[DFT (r2SCAN)] MoZnN2 (P63mc, hexagonal): density = 7.49 g cm⁻³, energy above the lowest-energy combination of other phases = 8 meV/atom, cohesive energy per atom = 4.60 eV/atom